With PW91, we obtain for the (110) surface of LiBO2 (space group I-42d) (4.5 Å film) (remark: doubtful: it includes the strain energy of another functional's geometry) a surface energy of 0.66 J/m2.
With PET-OMAD-S (machine-learned potential), we obtain for the (101̄0) surface plane of Al₂InGa₃Sb₆ (space group P31m, No. 157) (d_slab = 6.6 Å) a surface energy of 0.51 J/m2.
Calculations on the (111) surface plane of antifluorite Mg₂Sn (space group Fm3̄m, No. 225) (d_slab = 11.7 Å) with optB88-vdW yield a surface energy of 0.59 J/m2.
With DFT (PBEsol), we obtain for the (010) surface plane of marcasite-type RuSb₂ (d_slab = 16.7 Å) a surface energy of 1.35 J/m2.
Calculations on the (101̄0) surface plane of AlN (d_slab = 8.1 Å) with PET-OMAD-S (machine-learned potential) yield a surface energy of 2.23 J/m2.
Calculations on the (010) surface plane of TiIrO₄ (space group P2₁/c, No. 14) (d_slab = 4.6 Å) with DFT (PBEsol) yield a surface energy of 1.50 J/m2.
With DFT (PBE), we obtain for the (100) surface plane of TaWO₄ (space group Cmmm, No. 65) (d_slab = 7.0 Å) a surface energy of 1.29 J/m2.
Calculations on the (110) surface plane of chalcopyrite AgGaS₂ (space group I4̄2d, No. 122) (d_slab = 8.2 Å) with DFT (PBE) yield a surface energy of 0.33 J/m2.
With DFT-LDA, we obtain for the (101) surface plane of W₂B (space group I4/mcm, No. 140) (d_slab = 3.6 Å) (remark: doubtful: it includes the strain energy of another functional's geometry) a surface energy of 3.85 J/m2.
With PET-OMat-S (machine-learned potential), we obtain for the (112̄0) surface plane of RuPdSi₄ (space group R3̄m, No. 166) (d_slab = 4.0 Å) a surface energy of 1.07 J/m2.
Calculations on the (010) surface of Ta2O5 (space group Pmmn) (6.6 Å film) with PET-MAD-S 1.6 (machine-learned potential) yield a surface energy of 0.81 J/m2.
Calculations on the (112̄0) surface plane of Ag₂In (space group R3m, No. 160) (d_slab = 9.1 Å) with revPBE+D3(BJ) (remark: doubtful: it includes the strain energy of another functional's geometry) yield a surface energy of 1.38 J/m2.
With DFT (PBE), we obtain for the (101̄0) surface plane of Ba₂TiNbS₆ (space group P3̄m1, No. 164) (d_slab = 5.8 Å) (remark: doubtful: it includes the strain energy of another functional's geometry) a surface energy of 0.30 J/m2.
With DFT (PBE), we obtain for the (100) surface of HfO2 (space group P42/nmc) (9.0 Å film) a surface energy of 1.41 J/m2.
With MACE-MPA-0 (machine-learned potential), we obtain for the (001) surface plane of Ni (d_slab = 3.5 Å) a surface energy of 2.25 J/m2. Experiment gives Ni (Fm-3m) a mean surface energy of 2.28 J/m².
Calculations on the (010) surface plane of ordered Ga₀.₇₅Al₀.₂₅N (space group Cm, No. 8) (d_slab = 6.4 Å) with r2SCAN meta-GGA (remark: doubtful: it includes the strain energy of another functional's geometry) yield a surface energy of 2.11 J/m2.
Calculations on the (111) surface of W (space group Im-3m) (7.4 Å film) with RPBE (remark: doubtful: it includes the strain energy of another functional's geometry) yield a surface energy of 3.64 J/m2. Experiment gives W (Im-3m) a mean surface energy of 2.9 J/m² (crystal-vapour).
With AM05, we obtain for the (010) surface of AlTaO4 (space group Pbcn) (16.9 Å film) (remark: doubtful: it includes the strain energy of another functional's geometry) a surface energy of 1.46 J/m2.
With DFT (PBEsol), we obtain for the (010) surface plane of Nb₃V₂N₅ (space group Amm2, No. 38) (d_slab = 14.3 Å) a surface energy of 3.41 J/m2.
With DFT-LDA, we obtain for the (110) surface plane of ordered Hf₀.₅Zr₀.₅O₂ (space group I4₁/a, No. 88) (d_slab = 3.6 Å) (remark: doubtful: it includes the strain energy of another functional's geometry) a surface energy of 1.27 J/m2.
With r2SCAN meta-GGA, we obtain for the (100) surface plane of marcasite-type RuAs₂ (d_slab = 13.7 Å) (remark: doubtful: it includes the strain energy of another functional's geometry) a surface energy of 2.18 J/m2.
Calculations on the (100) surface plane of Zn₃SeTe₂ (space group Imm2, No. 44) (d_slab = 6.3 Å) with MACE-MPA-0 (machine-learned potential) yield a surface energy of 0.24 J/m2.
Calculations on the (100) surface plane of ordered Al₀.₅Ga₀.₅N (space group Pca2₁, No. 29) (d_slab = 8.2 Å) with DFT (PBE) yield a surface energy of 1.82 J/m2.
Calculations on the (010) surface plane of Au₂O₃ (space group Fdd2, No. 43) (d_slab = 9.6 Å) with r2SCAN meta-GGA yield a surface energy of 1.42 J/m2.